Computed values

According to r2SCAN+U, triclinic Ba6Co5O15 (space group P1, no. 1) has a minimum Co–O interatomic distance of 1.82 angstrom and a minimum Ba–O interatomic distance of 2.57 angstrom. At the DFT (r2SCAN) level, orthorhombic InLu2Ni2 (space group Cmmm, no. 65) shows a shortest Ni–Ni distance of 2.40 angstrom, a minimum Lu–Ni interatomic distance of 2.74 angstrom and a minimum Ni–In interatomic distance of 2.77 angstrom. According to DFT (r2SCAN), Ba2CaCu2ZnO6 (space group P4/mmm) has a minimum Zn–O interatomic distance of 1.75 angstrom, a minimum Cu–O interatomic distance of 1.93 angstrom, a minimum Ca–O interatomic distance of 2.48 angstrom and a minimum Ba–O interatomic distance of 2.72 angstrom. At the DFT (r2SCAN) level, monoclinic BiEr2Na3S6 (space group C2/m, no. 12) shows a minimum Er–S interatomic distance of 2.72 angstrom, a minimum Bi–S interatomic distance of 2.81 angstrom and a minimum Na–S interatomic distance of 2.86 angstrom. According to DFT (r2SCAN), WNiRu2 (space group P4/mmm) has a minimum Ni–Ru interatomic distance of 2.64 angstrom and a minimum W–Ru interatomic distance of 2.64 angstrom. At the r2SCAN+rVV10 level, DyErO2Br2 (space group P4mm) shows a minimum Er–O interatomic distance of 2.19 angstrom, a minimum Dy–O interatomic distance of 2.22 angstrom, a minimum Dy–Br interatomic distance of 3.13 angstrom and a minimum Er–Br interatomic distance of 3.14 angstrom. According to DFT (r2SCAN), cubic F8HgNa6 (space group Fm-3m, no. 225) has a minimum Hg–F interatomic distance of 2.28 angstrom and a minimum Na–F interatomic distance of 2.34 angstrom. At the r2SCAN+U level, triclinic FeKO3Rb (space group P-1, no. 2) shows a minimum Fe–O interatomic distance of 1.78 angstrom, a minimum K–O interatomic distance of 2.62 angstrom and a minimum Rb–O interatomic distance of 2.81 angstrom. According to DFT (r2SCAN), orthorhombic Au4In9Y11 (space group Cmmm, no. 65) has a minimum Y–Au interatomic distance of 2.92 angstrom, a minimum Au–In interatomic distance of 3.11 angstrom, a shortest In–In distance of 3.11 angstrom and a minimum Y–In interatomic distance of 3.22 angstrom. According to r2SCAN+U, triclinic FeO8P2Ti (space group P1, no. 1) has a minimum P–O interatomic distance of 1.48 angstrom, a minimum Ti–O interatomic distance of 1.86 angstrom and a minimum Fe–O interatomic distance of 1.99 angstrom. According to r2SCAN+rVV10, triclinic C10H12O2S4W (space group P-1, no. 2) has a minimum H–C interatomic distance of 1.09 angstrom, a minimum C–O interatomic distance of 1.15 angstrom, a shortest C–C distance of 1.37 angstrom, a minimum C–S interatomic distance of 1.71 angstrom and a minimum W–C interatomic distance of 1.99 angstrom. At the r2SCAN+rVV10 level, C18H16FNO2S2 (space group P-1) shows a minimum C–H interatomic distance of 1.08 angstrom, a minimum C–N interatomic distance of 1.30 angstrom, a minimum C–F interatomic distance of 1.35 angstrom, a shortest C–C distance of 1.38 angstrom, a minimum O–S interatomic distance of 1.45 angstrom and a minimum C–S interatomic distance of 1.73 angstrom. According to DFT (r2SCAN), tetragonal S4SnY5 (space group I4/m, no. 87) has a minimum Y–S interatomic distance of 2.77 angstrom and a minimum Y–Sn interatomic distance of 2.85 angstrom. At the DFT (r2SCAN) level, cubic Fe3Ga2La5 (space group I2_13, no. 199) shows a minimum Fe–Ga interatomic distance of 2.57 angstrom and a minimum La–Fe interatomic distance of 2.76 angstrom. At the DFT (r2SCAN) level, NaBa2LaF8 (space group I-4m2) shows a minimum La–F interatomic distance of 2.44 angstrom, a minimum Na–F interatomic distance of 2.59 angstrom and a minimum Ba–F interatomic distance of 2.65 angstrom. According to DFT (r2SCAN), Fe3Rh4Sn (space group P4/mmm) has a minimum Fe–Rh interatomic distance of 2.60 angstrom and a minimum Rh–Sn interatomic distance of 2.70 angstrom.